DFT results

Task: estimate the DFT-r2SCAN result for NbAl3 [Pm-3m].
Answer: electronic density of states near the Fermi level (within about 0.2 eV) 0.501 states/eV per atom, mean magnitude of the group velocity on the Fermi surface 5.574 10⁵ m/s, Hill-averaged shear modulus GH 77.75 GPa, VRH Young's modulus 195.5 GPa, C11 199.5 GPa and C12 101.4 GPa

Q: What does DFT (LDA) give for Ag3CuIn4Te8 [P-4, No. 81] (remark: doubtful: it includes the strain energy of another functional's geometry)?
A: The E_f is -0.2 eV per atom.

Task: estimate the PET-OMat-S (machine-learned potential) result for TaTiW2Mo2 [I4/mmm, No. 139].
Answer: volume 16 Å3/atom

Task: estimate the v2-sregTM result for URuGa5 [P4/mmm] (+3.6% shear strain between [110] and [001]) (remark: not the ground state; doubtful: the run may have ended in a false, metastable or unconverged electronic or spin state).
Answer: electronic density of states near the Fermi level (within about 0.2 eV) 0.655 states/eV per atom, spin polarisation of the electronic states near the Fermi level 15.95 % and largest on-site spin moment 1.806 Bohr magnetons